[ωB97M-V/SMD//B3LYP-D4 with no outer waters] aqueous [Ca(OH)2(H2O)6], distorted dodecahedral, singlet: net atomic charge of calcium from intrinsic atomic orbitals = 1.77 e, average H2O ligand charge (IAO) = -0.05 e, average intrinsic atomic orbital (IAO) charge per OH ligand = -0.73 e, highest IAO charge on any H atom = 0.426 e
[ωB97M-V/SMD//B3LYP-D4 with no outer waters] aqueous [Ca(C6H4O2)(H2O)6], capped octahedral, singlet, ligand bound by 1 phenolic O; ligand, in any protonation state: catecholate: net atomic charge of calcium from intrinsic atomic orbitals = 1.77 e, intrinsic atomic orbital charge on the catecholate ligand = -1.59 e, average H2O ligand charge (IAO) = -0.03 e, highest IAO charge on any H atom = 0.428 e